Calculated properties

Q: What does SevenNet-l3i5 (machine-learned potential) give for Cu5AuSn2 in Amm2 (-2.25% biaxial strain in the (001) plane)?
A: The E$_{strained}$ − E$_{unstrained}$ is 2.778 meV per atom and the mean in-plane normal stress in the tension-positive convention is -0.995 GPa.